Computed values

rhombohedral Ga₂Al₂BP₅ (R3m) (under biaxial strain of +1.5% in the (101̄0) plane, other dimensions fixed) was studied in r2SCAN, where its lowest ω_opt(Γ) (< 0 if imaginary) equals 70.77 cm⁻¹. Within r2SCAN, rhombohedral LaY₃O₆ (R3) (remark: without LO-TO splitting) is found to have an ω_max(Γ) of 588 cm⁻¹.